Simulation summary

C [Fd-3m], S on C's site next to interstitial H, in its lowest form at each charge by HSE06 => relaxation volume (charge 0) 10.3 Å³, slope of the formation energy with tensile biaxial strain in the (001) plane (charge 0, minimum over orientations) -626 meV/%, slope of the formation energy with tensile biaxial strain in the (001) plane (charge 0, maximum over orientations) -486 meV/%, slope of the formation energy with tensile strain under uniaxial stress along [110] (charge 0, minimum over orientations) -469 meV/%, slope of the formation energy with tensile strain under uniaxial stress along [110] (charge 0, maximum over orientations) -151 meV/%
elementary step CH2CH* → CH2C* + H* on the Si-terminated (210) surface of HfSi (cell with b < c < a) by r2SCAN+rVV10//rev-vdW-DF2 (remark: not checked against measurements) => reaction energy (each species adsorbed separately) 0.26 eV
WC [P-6m2], free-standing 0.71 nm thick (0001) film, 5 atomic layers, both faces W-terminated, with 6.8 H atoms/nm² adsorbed in an ordered layer on the top face by r2SCAN (remark: not checked against measurements) => adsorption energy per H atom (against ½ H2, negative if bound, without zero-point energy) -0.78 eV
Q³ α-cristobalite SiO2(101) surface (4.9 SiOH nm⁻²), band of the Al-O stretch of O bonded to two Al and C (mixed with the rock of CH3 bonded to C; skeletal bend at Al bonded to C and three O; one mode per cell) at the reacting site after the step O-SiMe3* + [AlMe2(OiPr)]2 → O-Al2Me3(OiPr)2* + SiMe4 (earlier: SiMe3(NMe2) binds at O-H and loses NMe2 as HNMe2), supercell cross-section 1.6 nm² by r2SCAN+rVV10 (remark: such values missed their lab check in r2SCAN+rVV10; the product may have lower forms) => harmonic wavenumber 484 cm-1, harmonic wavenumber with D in place of H 426 cm-1
amorphous indium gallium zinc oxide with an atomic ratio of In:Ga:Zn = 3:2:1, O atom (bonded to 3 In and 1 Zn at 2.04 to 2.30 Å), quenched sample no. 3, free of defects by HSE06 on r2SCAN geometries (remark: such values missed their lab check; a learned potential made the glass) => quadrupole coupling C_Q of ¹⁷O -2.45 MHz
layered hexagonal (held flat) AlN with Ga on 12.5% of the cation sites and Y on 12.5% of the cation sites, stress-free, one quasi-random Al36Ga6Y6N48 cell by HSE06 on r2SCAN+rVV10 geometries (remark: this method missed its lab check) => theoretical band gap (counting any defect levels) 3.6 eV
bare Ir(111), band of the antisymmetric Ga-C stretch of CH3 bonded to Ga (one mode per cell) at the reacting site after the step GaMe3 → GaMe2* + Me*, 1.0 nm² cell by rev-vdW-DF2 (remark: such values missed their lab check in r2SCAN+rVV10; the product may have lower forms) => harmonic wavenumber 513 cm-1
reaction Ti(N(CH3)2)2Cl2* → Ti(N(CH3)2)2Cl* + Cl* on Al-terminated Al3Ti(110) precovered with 7.1 CH3 per nm², cell cross-section 1.4 nm^2 by r2SCAN+rVV10//rev-vdW-DF2 (remark: the same calculation in rev-vdW-DF2 missed its lab check on clean surfaces' barriers; an adsorbed state may be short-lived; the layer has a lower arrangement that the search missed; the layer rearranges into a higher form than its reference, and a lower one may exist; the search may have missed a lower arrangement of the layer; the layer is metastable; only an estimate, as no saddle converged) => activation barrier from the adsorbed reactant 0.61 eV
hydroxylated α-Al2O3(0001), with 15.3 bridging OH per nm², reaction O-H* + O-In(OH)2* → (O)2In(OH)* + H2O (condensation; following O-H* + InMe3 → O-InMe2* + CH4 and then O-InMe2* + H2O → O-InMe(OH)* + CH4 and then O-InMe(OH)* + H2O → O-In(OH)2* + CH4; the grafted In is bonded to one O and two OH of the surface), 1.37 nm² cell by transition-state theory on r2SCAN+rVV10 (remark: not checked against measurements; the products lie above the transition state) => log10 of the rate constant of crossing the barrier in s⁻¹ (100 °C) 3.9, log10 of the rate constant of crossing the barrier in s⁻¹ (200 °C) 5.7, log10 of the rate constant of crossing the barrier in s⁻¹ (300 °C) 7.0, log10 of the rate constant of crossing the barrier in s⁻¹ (400 °C) 7.8
amorphous Ga2O3, O atom (bonded to 3 Ga; 2.78 Å from the defect) at interstitial H (charge -1; as H on metal; nearest metals Ga at 1.6 Å, Ga at 1.8 Å, Ga at 2.8 Å, Ga at 2.9 Å and Ga at 3.0 Å) by HSE06 on r2SCAN geometries (remark: such values missed their lab check; a learned potential made the glass; usually not the lowest form at this charge) => quadrupole coupling C_Q of ¹⁷O 5.96 MHz
(111) surface of germanium with every outermost atom terminated by a single hydrogen atom, etch step (*Ge)3GeH + MeOH(g) → (*Ge)3Ge(OCH3) + H2(g) (MeOH replacing H), supercell cross-section 1.25 nm² by transition-state theory on HSE06-D3(BJ)//r2SCAN+rVV10 (remark: r2SCAN+rVV10 missed its lab check on barriers) => log10 of the rate of crossing the barrier in s⁻¹ (from the gas at 1 Torr, per free site, 25 °C) -22.9, log10 of the rate of crossing the barrier in s⁻¹ (from the gas at 1 Torr, per free site, 250 °C) -12.3, log10 of the rate of crossing the barrier in s⁻¹ (from the gas at 1 Torr, per free site, 600 °C) -6.4, log10 of the rate constant of crossing the barrier in s⁻¹ (from the adsorbed state, 25 °C) -15.9, log10 of the rate constant of crossing the barrier in s⁻¹ (from the adsorbed state, 250 °C) -4.2
A-La2O3, Sb dopant on a La site, N↑ − N↓ equivalent to 0 μB at q = +2 and 1 μB at q = +1, higher-lying local minimum at q = +2 by DD-r2SCAN (remark: one charge is never the lowest (negative U); from an extrapolated curve; such barriers missed their lab check, and real ones can be far lower) => classical capture barrier from the configuration-coordinate curves (electron capture at charge +2) 0.55 eV
wet-etch reaction in which liquid water breaks the Ge-Ge bond of germanium modeled as a GeH2(GeH3)-GeH3 cluster, direct pathway with no adduct intermediate, in pure water, 2 extra water molecules treated explicitly by ωB97M-V/SMD//B3LYP-D4 (remark: this method missed its lab check; ωB97M-V's barriers for Ge and SiGe are far above those from measured etch rates) => gas-phase electronic part of the Gibbs energy barrier at 25 °C 233.2 kJ/mol, continuum solvation part of the Gibbs energy barrier at 25 °C -92.4 kJ/mol, zero-point part of the Gibbs energy barrier at 25 °C -6.8 kJ/mol, thermal enthalpy part of the Gibbs energy barrier at 25 °C -1.5 kJ/mol, entropic (-TΔS) part of the Gibbs energy barrier at 25 °C 43.0 kJ/mol
4H-SiC, Ba dopant on a C site, hexagonal C position in the 4H lattice, charge q = +2, 2 unpaired e⁻, free-carrier scattering omitted, directional avg. by r2SCAN + T-matrix and Boltzmann transport (remark: this method missed its lab check on dopants that give free carriers; the defect's scattering is probably a little low; leaves out scattering by the defect's spin or reorientation) => threshold defect concentration (lowering the lattice thermal conductivity at 300 K by 10%) 2.2e+18 cm⁻³, threshold defect concentration (lowering the lattice thermal conductivity at 300 K by 50%) 3.4e+19 cm⁻³
ferroelectric orthorhombic HfO2, Mg–N defect pair (Mg_Hf–N_O), charge +2, spin 1/2, on the O site with 3 Hf at a mean 2.10 Å, about C1 symmetry, nucleus: O with 1 N at 1.34 Å, 1 Mg at 2.09 Å and 2 Hf at 2.39 to 2.83 Å, 1.34 Å from the atom with the most spin by HSE06 (remark: the electron may be partly the host's own) => isotropic ¹⁷O hyperfine coupling a -22.5 MHz, axial ¹⁷O hyperfine coupling b (A∥ = a + 2b) -36.6 MHz, quadrupole coupling eQVzz/h of ¹⁷O -12.4 MHz, field-gradient asymmetry η 0.39, net spin on the atom (in its Voronoi cell) 0.196 electrons, net s spin on the atom (in its PAW sphere) 0.004 electrons
Sb2Te3, primary knock-on antimony atom, quintuple-layer tetradymite, 6 bonded Te, 140 atoms at 0 K with the r2SCAN+rVV10 lattice, PKA direction roughly 3° from [11-20], 43° from pointing at a bonded neighbour, its line passing 0.2 Å from the Sb atom 4.3 Å ahead, a single 7.57 eV recoil event by PBEsol on r2SCAN geometries (remark: not checked against measurements) => energy stored in the relaxed damage 2.16 eV
NbAs [No. 109], free-standing (100) slab, 1.73 nm thick,, conduction along [010] at 300 K, 10 atomic planes thick by PBEsol + non-self-consistent spin-orbit coupling on rescaled r2SCAN geometries (remark: not checked against measurements; functionals differ widely on its moments; very sensitive to the Fermi level) => ballistic conductance per width 3.97 G₀/nm, ballistic conductance per cross-sectional area 0.179 ×10¹⁵ S/m², ratio to the bulk's ballistic conductance per area 3.85, ratio to the bulk's conductivity (at the same constant relaxation time) 1.53
C2* → 2 C* on the Al-terminated NiAl(100) surface by RPBE//rev-vdW-DF2 (remark: the saddle has no imaginary mode on a rigid slab) => activation barrier from the adsorbed reactant 2.16 eV
reaction Ru(chd)(CO)3* → Ru(chd)(CO)2* + CO* on Ru(10-15) precovered with 11.8 H per nm², 1.69 nm² cell, chd: 1,3-cyclohexadiene by r2SCAN+rVV10//rev-vdW-DF2 (remark: the same calculation in rev-vdW-DF2 missed its lab check on clean surfaces' barriers; an adsorbed state may be short-lived; no saddle, as the path falls straight to the products; the top lies below the separated reactants or products) => energy of the proposed path's top above the adsorbed reactant -0.20 eV
La/Ta co-substituted Pca2₁ ZrO2 (La on 6.25% of cation sites, Ta on 6.25% of cation sites), biaxially strained (+2%) (001) film, single Zr28La2Ta2O64 SQS, coherent polarization reversal through the tetragonal structure by r2SCAN+rVV10 (remark: not checked against measurements; probably an upper bound; the tetragonal structure is distorted) => switching barrier 19.0 meV per formula unit
P on the N site at the 180° domain boundary on the (21-30) plane in wurtzite GaN, kinked IDB*, kink spacing 2½ cells, migrating by kink motion, charge state 0, one defect per 87 Å² of wall by r2SCAN+rVV10 (remark: not checked against measurements) => binding energy to the wall (positive if they attract) 0.033 eV, size of its energy difference between the two domains 0.000 eV
(10-10) surface of GaN with one NH2 bonded to each outermost gallium atom and one H to each outermost nitrogen atom, etch step *Ga + *NH2 + HCl(g) + H2O(g) → *Ga-Cl + H2O(g) + NH3(g) (HCl turning NH2 into NH3, with H2O as the proton's relay), supercell cross-section 0.99 nm² by HSE06-D3(BJ)//r2SCAN+rVV10 (remark: the saddle covers only a later part of the step) => theoretical gap of the thin slab with its surface states (at the transition state) 3.54 eV
wurtzite AlN with Mg on 16.7% of the cation sites and Sn on 16.7% of the cation sites, stress-free, one quasi-random Al32Mg8Sn8N48 cell, lowest unconstrained path found for polarization reversal in 48 formula units by r2SCAN (remark: not checked against measurements) => switching barrier 71.8 meV per formula unit
hydroxylated wurtzite ZnO(0001) with 5.6 bridging OH per nm², etch step *Zn + *OH + HF(g) + H2O(g) → *Zn-F + H2O(g) + H2O(g) (HF turning OH into H2O, with H2O as the proton's relay), supercell cross-section 1.08 nm² by HSE06-D3(BJ)//r2SCAN+rVV10 (remark: not checked against measurements; a higher saddle may lie on the way; other bonds change too; the polar slab has an unscreened field; the saddle covers only a later part of the step) => activation barrier (from the start of the path) 0.39 eV, transition-state energy (relative to the separated reactants) -2.29 eV
aqueous conversion of [Cu(NH3)5(H2O)]³⁺ (octahedral, triplet) to [Cu(NH3)5]³⁺ (square pyramidal, singlet), reaction balanced with liquid water by r2SCAN-D4/SMD//B3LYP-D4 with no outer waters (remark: not checked against measurements) => standard Gibbs energy change at 25 °C 21.2 kJ/mol
bare anatase TiO2(101), reaction ZrCl4 → ZrCl3* + Cl* (dissociative adsorption), 1.16 nm² cell by r2SCAN+rVV10 => change in the cell's outward dipole (with the products adsorbed, from the surface before the step) -0.40 e Å
AlN(0001), with three F for every four top Al atoms, etch step *AlF + *N + HF(g) + HF(g) → *AlF-F + *N-H + HF(g) (HF splitting its H-F bond over AlF and N, with a second HF as the proton's relay), initial bonds (Å) of one N at the site: Al 1.91, Al 1.93, Al 1.94, Al 1.95, cell area (nm²): 1.00 by r2SCAN+rVV10 (remark: other bonds change too; the polar slab has an unscreened field) => length of the new Al-F bond in the product 1.68 Å, length of the new N-H bond in the product 1.01 Å
Si2H6* + Cl* → SiH3SiH2* + HCl* on Mo3Si(110) (Si termination, precovered with 8.9 Cl per nm²), cell cross-section 1.35 nm^2 by optB88-vdW//rev-vdW-DF2 (remark: the same calculation in rev-vdW-DF2 missed its lab check on clean surfaces' barriers; an adsorbed state may be short-lived; the layer rearranges into a higher form than its reference, and a lower one may exist; the barrier may be too high, as the path starts above the reactants' lowest state; the surface itself rearranges) => activation barrier from the separately adsorbed reactants 1.76 eV
SiMe3(NMe2) adsorbed on fluorinated bixbyite Y2O3(111), with 9.3 F per nm², coverage 0.52 × 10¹⁴ cm⁻², molecular state by r2SCAN+rVV10 (remark: not checked against measurements; one of several forms of this termination) => adsorption energy (negative if bound) -1.01 eV
H interstitial near the Ge(001) interface with HfO2, d = 3.9 Å into Ge from interface 1, upper HfO2/Ge(001) face, 1-fold Ge coordination for q = +1, 1-fold for q = -1 by HSE06 (remark: one site in one model; includes a wider rearrangement of the stack; not converged with the cell's size; its depth differs with its charge; this method missed its lab check) => effective correlation energy U (charge 0) -2.64 eV
Ge DB backed by three Ge atoms near the Ge(001)/GeO2 interface, 1.5 Å into the Ge from interface 2, total charge 0, reaction: Ge-H + H2O → Ge-OH + H2 by r2SCAN+rVV10 (remark: one path at one site in one model; the products have a lower arrangement; not checked against measurements) => energy of the final state relative to the neutral passivated site alone and H2O in the gas -0.07 eV
dimerized Si0.5Ge0.5(100) (2×1) with one Cl adsorbed on every dimer atom, one impact of a neutral 15 eV Ar atom, incident normally, aim point 0.1 Å from the uppermost atom, Cl, path passing Cl 2.0 Å above the top at 0.10 Å and Ge at the top at 0.75 Å, slab at 0 K, depth is distance below the host's highest atom, negative above it by r2SCAN molecular dynamics (remark: one trajectory, not a mean) => gain in potential energy (at 1.3 fs) -0.01 eV, gain in potential energy (at 8.9 fs) 0.06 eV, gain in potential energy (at 16.6 fs) 0.97 eV, gain in potential energy (at 25.1 fs) 5.87 eV, gain in potential energy (at 29.5 fs) 8.48 eV, gain in potential energy (at 54.4 fs) 2.42 eV